Within r2SCAN, the (20-1) surface of Rb5Sb2As2 (C2/m) is found to have a surface energy γ of 0.23 J m-2.

a (120)-oriented wurtz-stannite MgCu₂SiS₄ surface was studied in r2SCAN+U, where its surface energy γ equals 0.36 J m-2.